Task: estimate the hybrid DFT (HSE06) result for V₆PtNi (space group Pm3̄).
Answer: N(E) within ~0.4 eV of E_F 0.819 states/eV per atom

Task: estimate the MACE-MPA-0 (machine-learned potential) result for a Cr₂Al(101̄0) slab (space group P3̄m1) (film thickness 10.5 Å).
Answer: surface energy σ 2.79 J m-2

Task: estimate the DFT (r2SCAN) result for AgAu₁₁Zn₆Ga₁₂ (space group P31m).
Answer: N(E) within ~0.4 eV of E_F 0.345 states/eV per atom

Task: estimate the HSE12 result for a TiCo₆Al₅(010) slab (space group Cmmm) (film thickness 18.1 Å).
Answer: vacuum work function 4.82 eV

Q: What does PET-OMAD-S (machine-learned potential) give for NbPd₆Au₂ (space group Immm)?
A: The formation energy per atom is -0.31 eV/atom.

Task: estimate the mBEEF result for K₂CdGeSe₄ (space group I4̄2m) (remark: doubtful: it includes the strain energy of another functional's geometry).
Answer: formation energy per atom -0.91 eV/atom

Q: What does DFT (PBEsol) give for the (010) surface of TiNi5 (space group Cmmm) (15.8 Å film)?
A: The surface energy σ is 2.42 J m-2.

Q: What does DFT (r2SCAN) give for the neutral lanthanum vacancy in MgLa₂Pd₂ (space group P4/mbm) (30-atom simulation cell)?
A: The N(E) within ~0.4 eV of E_F is 0.641 states/eV per atom.

Task: estimate the rev-vdW-DF2 result for La₂PbI₂ (space group C2/m).
Answer: V/N 40.3 Å³/atom

Q: What does DFT (r2SCAN) give for Cd substituting for Nb in Nb2C (space group P-3m1) (1 in 18)?
A: The substitution energy E_sub is 2.84 eV.

Task: estimate the DFT (LDA) result for a (110) film of MgTiZn₂ (thickness: approx. 9 Å).
Answer: N(E) within ~0.2 eV of E_F 0.811 states/eV per atom

Task: estimate the hybrid DFT (HSE06) result for a ScVO₃(101̄1) slab (space group R3̄) (film thickness 8.5 Å).
Answer: magnetic moment 0.40 μB/atom

Task: estimate the r²SCAN+SOC result for indium-site mercury in AuIn (space group P6₃/mmc) (substitution level 1/16).
Answer: N(E) within ~0.4 eV of E_F 0.409 states/eV per atom

Q: What does DFT (PBEsol) give for FeIr₂Pd (space group R3̄m)?
A: The V/N is 13.5 Å³/atom.

Task: estimate the BLYP result for a Cs₂Ga₃(101) slab (space group I4/mmm) (film thickness 5.8 Å) (remark: doubtful: it includes the strain energy of another functional's geometry).
Answer: surface energy σ 0.00 J m-2

Q: What does DFT (LDA) give for a (110) film of Zr₂PdAl (thickness: approx. 11 Å)?
A: The vacuum work function is 4.11 eV.

Task: estimate the DFT (r2SCAN) result for gallium-site lead (site 1 of 6) in InGa₆P₇ (space group R3m) (substitution level 1/18).
Answer: substitution energy E_sub 2.31 eV

Task: estimate the DFT (PBEsol) result for silver-site palladium (site 3 of 3) in Ag₂Cu (space group C2/m) (substitution level 1/24).
Answer: substitution energy E_sub -0.20 eV

Task: estimate the DFT (r2SCAN) result for a (110) film of Y₃Pt₂Ni (approximately 12 Å thick, {110} in cubic notation, with iridium replacing the outermost platinum).
Answer: vacuum work function 3.36 eV

Q: What does MACE-MPA-0 (machine-learned potential) give for the (010) surface of CdZnO2 (space group Cmc21) (12.6 Å film)?
A: The surface energy σ is 0.90 J m-2.

Q: What does DFT (PBEsol) give for Rb₄KF₅ (space group I4/m)?
A: The computed minimum direct band gap is 5.721 eV.

Q: What does DFT (r2SCAN) give for a neutral C vacancy (site 1 of 2) in Zr4C3P (space group P63/mmc) (48-atom cell)?
A: The mean outward displacement of first-shell atoms from the defect site is 0.119 Å and the maximum change in position of a host atom is 0.120 Å.

Task: estimate the hybrid DFT (HSE06) result for Cd₃Tl₂Sb₃ (space group P1̄).
Answer: computed max. energy gap near E_F 0.419 eV and computed highest occupied to lowest unoccupied eigenvalue gap 0.419 eV

Task: estimate the PET-MAD-S 1.6 (machine-learned potential) result for a W₈Ru(100) slab (space group I4/mmm) (film thickness 9.4 Å).
Answer: surface energy σ 4.49 J m-2

Task: estimate the BEEF-vdW result for La₅Ag₄Cu (space group P4/mmm).
Answer: N(E) within ~0.2 eV of E_F 1.153 states/eV per atom

Task: estimate the hybrid DFT (HSE06) result for the (110) surface of GaAlNAs (space group P2221) (3.6 Å film).
Answer: computed bandgap 3.07 eV

Q: What does TASK give for a magnesium orthogermanate(010) slab (space group Pbam) (film thickness 18.0 Å)?
A: The computed minimum direct band gap is 5.279 eV.
Experiment gives Mg2GeO4 (spinel, Fd-3m) an optical gap of 5.1 eV (film, spectroscopic ellipsometry).

Q: What does DFT (r2SCAN) give for a MgTiIrAl(110) slab (space group F4̄3m) (film thickness 8.8 Å)?
A: The mean distance to the closest neighbouring atom is 2.575 Å, the film thickness (nucleus to nucleus) is 8.471 Å and the smallest interatomic separation is 2.475 Å.

Q: What does hybrid DFT (HSE06) give for the neutral oxygen vacancy (next to 1 Ca, 3 O and 3 Rh) in Ca₂Rh₃AgO₈ (space group R3m) (56-atom supercell, referenced to the pure elements) (remark: doubtful: it includes the strain energy of another functional's geometry)?
A: The formation energy E_f is 3.48 eV.

Task: estimate the hybrid DFT (HSE06) result for a neutral Se vacancy (site 3 of 4) in PbCd5Se6 (space group R3) (24-atom cell).
Answer: computed max. energy gap near E_F 1.320 eV and computed highest occupied to lowest unoccupied eigenvalue gap 1.320 eV

Task: estimate the r²SCAN+SOC result for a neutral Ge-on-Ir antisite in SrMgIrGe2 (space group I-4m2) (25-atom cell, from the pure elements) (remark: doubtful: it includes the strain energy of another functional's geometry).
Answer: formation energy E_f 0.34 eV

Q: What does PET-OMat-S (machine-learned potential) give for Y4Co2In3Ga (space group Cm) (remark: doubtful: the cell and its end members may not have kept one structure)?
A: The energy relative to the composition-weighted average of Y₂CoGa₂ and Y₂CoIn₂ in their C2/m forms is 12.63 meV/atom.